Crystal	Space group	Functional	Result
Sr₂MgZn₂	C2/c	r2SCAN meta-GGA	principal EFG component Vzz at the Sr site 3.71 ×10²¹ V/m²; EFG asymmetry parameter η at the Sr site 0.65; absolute value of eQV_zz/h at the strontium nucleus 27.4 MHz; position of the highest-frequency peak in the strontium NQR spectrum 4.40 MHz; principal EFG component Vzz at the Mg site 0.47 ×10²¹ V/m²; EFG asymmetry parameter η at the Mg site 0.99
HoMoO4Br	P-1	r2SCAN meta-GGA	elastic constant C24 1.4 GPa; elastic constant C25 -1.7 GPa; elastic constant C26 4.3 GPa; elastic constant C34 3.7 GPa; elastic constant C35 3.8 GPa; elastic constant C36 1.2 GPa
CsCoVF6	P-1	r²SCAN+U	mean-field critical temperature 20 K; Curie–Weiss temperature -39 K; magnon bandwidth 5.6 meV
K₂Pb₄Si₈O₂₁	P-1	r2SCAN meta-GGA	energy above the hull (EAH) 0.0 meV atom⁻¹; energy of cohesion 5.73 eV/atom; volumetric mass density 4.62 g cm⁻³; formation energy per atom including spin-orbit coupling -2.552 eV/atom